Calculated properties

HSE06@PBE predicts that the (100) surface of MgZnF4 [Cmmm] (12.9 Å film) has a computed smallest direct gap of 7.222 eV.

PBE gives Li2NbBiO6 (lithium niobium bismuth oxide) [R-3] a computed smallest direct gap of 1.526 eV.

HSE06+D3(BJ) predicts that a GaAlPSb(11-20) slab [P3m1] (4.1 Å thin film) has a computed smallest direct gap of 2.379 eV.

HSE06@PBE predicts that the (100) surface of IrSbTe [Pca21] (6.4 Å film) has a computed smallest direct gap of 0.898 eV.